DFT-PBEsol run on Cr2TaNbC4 (chromium tantalum niobium carbide) (space group P2/m) finished: softest optical mode frequency at q = 0 (negative if unstable) = 83.36 cm^-1
DFT-PBEsol run on MgAg2F8 (magnesium silver fluoride) (space group I422) finished: formation energy = -1.68 eV/atom